DFT results

Q: What does TASK give for AgTlGeBr6 (space group P312)?
A: The computed smallest direct gap is 1.031 eV.

Task: estimate the WC result for Rb2AgAsF6 (space group Fm-3m).
Answer: computed smallest direct gap 3.063 eV

Task: estimate the PET-OMAD-S (machine-learned potential) result for Ca3MgO (space group Pm-3m).
Answer: bulk modulus 44 GPa

Task: estimate the WC result for Ba2AsI (space group R-3m) (remark: doubtful: it includes the strain energy of another functional's geometry).
Answer: formation energy -1.57 eV per atom

Q: What does LDA give for HgMg3Te3Se (space group Pm)?
A: The bulk modulus is 42 GPa.

Q: What does MACE-MPA-0+D3(BJ) (machine-learned potential) give for CsLiSnBr4Cl2 (space group C2)?
A: The bulk modulus is 11 GPa.

Task: estimate the r2SCAN result for HfWGe2Si2 (space group P4mm) (at the lattice parameters of NbWGe2Si2).
Answer: resistivity from phonons at 300 K (in the basal plane) 16.88 μΩ cm, resistivity from phonons at 300 K (along c) 26.18 μΩ cm, electron-phonon coupling constant λ 0.455 and electrons' mean free path at 300 K 10.11 nm

Task: estimate the PET-OMAD-S (machine-learned potential) result for SrSc2ZrO6 (space group P-3m1) (remark: without LO-TO splitting).
Answer: highest zone-center phonon 813 cm⁻¹

Q: What does r2SCAN give for Ti2CN (space group Pmmn)?
A: The formation energy is -1.54 eV per atom.

Task: estimate the PBE0 result for Ge3Si11 (space group R3m).
Answer: computed band gap 1.73 eV

Q: What does PBEsol give for TaNb2Si3C6 (space group P3m1)?
A: The volume is 12.1 Å³ per atom.

Q: What does TASK give for TiIrZnAl (space group F-43m)?
A: The hole mass (harmonic mean over directions) is 0.604 m_e.